Simulation summary

formula & symmetry & observed & functional & bulk modulus B [GPa] \\
\hline
orthorhombic Cd$_{2}$ZnS$_{3}$ & Imm2, orthorhombic & - & DFT (r2SCAN) & 66 \\
trigonal CuScS$_{2}$ & P3m1, trigonal & - & DFT (r2SCAN) & 91 \\
Sc6SiS4 & Cmcm & - & DFT (r2SCAN) & 97 \\
Nb4AlC3 & P63/mmc & - & DFT (r2SCAN) & 226 \\
Nb2CP & P63/mmc & - & DFT (r2SCAN) & 233 \\
orthorhombic La$_{4}$Ga$_{3}$Ge & Pmm2, orthorhombic & - & DFT (r2SCAN) & 53 \\
trigonal Ca$_{2}$SF$_{2}$ & P$\bar{3}$m1, trigonal & - & r2SCAN+rVV10 & 75 \\
BeTe & F-43m & bulk modulus 66.8 GPa & DFT (r2SCAN) & 59 \\